{"compound": "clean Mo(110) vs. amorphous TiO2 with 4.1 OH/nm²", "system": "initial uptake of MoF6 with no inhibitor, p_precursor = 10 Pa", "method": "transition-state theory on r2SCAN+rVV10 (no better than guessing on published processes)", "remark": "this method missed its lab check on sticking probabilities; first steps on ideal surfaces, not a film's selectivity; one patch of a glass that a learned potential made; this approach missed its lab check on selectivity; uptake on Mo(110) may be too high; uptake on TiO2 may be too high", "decadic logarithm of the uptake rate ratio r(Mo(110))/r(TiO2) at 250 °C": 1.1, "decadic logarithm of the uptake rate ratio r(Mo(110))/r(TiO2) at 400 °C": 1.6, "decadic logarithm of the uptake rate ratio r(Mo(110))/r(TiO2) at 550 °C": 1.9}